First-principles data

We ran r²SCAN on La8AgGa2 [C2/m] and found that its shortest distance between two atoms is 3.122 Å.
We ran WC on a Cd dopant on a Cu site (CdCu) in CuF3 (copper(III) fluoride) [R-3c] (1 in 8) (remark: doubtful: it includes the strain energy of another functional's geometry) and found that its substitution energy is -0.82 eV.
When a Fe dopant on a Ti site (FeTi) in TiPtS4 [P-3m1] (1 in 4) is calculated with SCAN, the density of states within about 0.4 eV of the Fermi level is 0.262 states/eV per atom, the spin polarisation near the Fermi level is -54.64 %, the net spin moment of the cell is 1.742 μB and the largest spin moment on one atom is 1.624 μB.
We ran HSE on the (100) surface of Ti6C2N [P42/mnm] (5.0 Å film) (remark: doubtful: it includes the strain energy of another functional's geometry) and found that its surface energy is 2.87 J/m2.
We ran vdW-DF2 on a neutral P-on-Al antisite defect (PAl) (next to 4 P) in ordered In0.25Al0.75P0.5As0.5 [P3m1] (32-atom cell) and found that its calculated gap between filled and empty levels is 0.000 eV.
When a neutral Al monovacancy (VAl) (site 1 of 3) in TiAl5 [Cmmm] (36-atom cell, Al-rich) is calculated with r²SCAN, the formation energy is 1.31 eV.
We ran WC on a film, in (010) orientation, of Y2CuTe (about 11 Å thick (on the ordered crystal's own axes)) and found that its density of states within about 0.2 eV of the Fermi level is 0.754 states/eV per atom.
When a Ni dopant on an Ir site (Ni(Ir)) in V2MoIr [Fm-3m] (1 in 8) is calculated with GGA-PBEsol, the density of states within about 0.4 eV of the Fermi level is 1.124 states/eV per atom, the spin polarisation near the Fermi level is 0.50 %, the net spin moment of the cell is 0.820 μB and the largest spin moment on one atom is 0.310 μB.
When the (100) surface of Ga3Al2As2Sb3 [I-4m2] (6.3 Å film) is calculated with r²SCAN (remark: doubtful: the cells may differ in a second way, such as a distortion that only some of them made, so their differences needn't come from the stated change), the ionization energy is 4.93 eV.
When a Zn dopant on an In site (ZnIn) (site 2 of 2) in ε-indium monoselenide (1 in 16) is calculated with HSE06+D3(BJ) (remark: doubtful), the net spin moment of the cell is 0.500 μB and the largest spin moment on one atom is 0.070 μB.
We ran HSE on a (010) slab of Hf2N (dihafnium nitride) [Pnnm] (5.4 Å film) and found that its calculated band gap is 0.00 eV.
We ran r²SCAN on Zr2AuAg(110) surface [P4mm] (4.9 Å film) and found that its surface energy is 1.54 J/m2.